DFT results

Calculations on amorphous indium germanium silicon tin oxide (In0.53Ge0.25Si0.13Sn0.09O1.735) with r²SCAN (remark: a learned potential made the glass) yield a static dielectric constant of 12.3.
Calculations on a-Se-Si (33 at.% Si, balance Se) with r2SCAN+rVV10 (remark: a learned potential made the glass) yield a density of 3.247 g/cm³, a Young's modulus of 12.0 GPa, a mean coordination of 2.66, a mean bond length of 2.292 Å and a formation energy of -0.390 eV/atom.
With r2SCAN with HSE06's shift, we obtain for a-Se-As-S (25 at.% As and 24 at.% S, balance Se) (remark: a learned potential made the glass) a refractive index at 1550 nm of 2.621.
With r2SCAN with HSE06's shift, we obtain for a-SiSrYAlON (24.5 at.% Si, 8.2 at.% Sr, 3.5 at.% Y, 2.7 at.% Al, 50.8 at.% O and 10.4 at.% N) (remark: a learned potential made the glass) a computed Tauc gap of 5.64 eV and a refractive index at 633 nm of 1.694.
Calculations on a-SiBZrON (26.9 at.% Si, 5.7 at.% B, 2.8 at.% Zr, 58.2 at.% O and 6.5 at.% N) with r2SCAN with HSE06's shift (remark: a learned potential made the glass) yield a computed Tauc gap of 5.61 eV and a refractive index at 633 nm of 1.562.
Calculations on amorphous Si66Al17Y17 oxynitride with 22% N with r2SCAN+rVV10 (remark: a learned potential made the glass) yield a density of 3.160 g/cm³, a Young's modulus of 121 GPa, a mean coordination of the cations of 4.45, a mean bond length of 1.857 Å and a formation energy of -2.68 eV/atom.
Calculations on amorphous Sb20Sn10Se70 with r²SCAN (remark: a learned potential made the glass) yield a static dielectric constant of 20.0.
With r2SCAN+rVV10, we obtain for a-Si0.881N0.119:H (41 at.% H, mass density 1.725 g cm⁻³) (remark: a learned potential made the glass) a Young's modulus of 43.3 GPa, a mean coordination of 3.87, a mean bond length of 2.256 Å, a formation energy of 0.0339 eV/atom and a pressure of -0.14 GPa.
Calculations on amorphous zinc tin zirconium indium oxide (Zn0.42Sn0.31Zr0.22In0.05O1.555) with r²SCAN (remark: a learned potential made the glass) yield a static dielectric constant of 17.1.
With r2SCAN with HSE06's shift, we obtain for a-Te-S-Ag (29 at.% S and 5 at.% Ag, balance Te) (remark: a learned potential made the glass) a refractive index at 1550 nm of 4.425.
Calculations on a-As-Se-Ge (35 at.% Se and 20 at.% Ge, balance As) with r2SCAN+rVV10 (remark: a learned potential made the glass) yield a density of 4.624 g/cm³, a Young's modulus of 24.1 GPa, a mean coordination of 2.84, a mean bond length of 2.450 Å and a formation energy of -0.0285 eV/atom.
Calculations on amorphous yttrium tantalum zirconium oxide (Y0.48Ta0.26Zr0.26O1.89) with r2SCAN with HSE06's shift (remark: a learned potential made the glass) yield a computed Tauc gap of 4.94 eV and a refractive index at 633 nm of 2.086.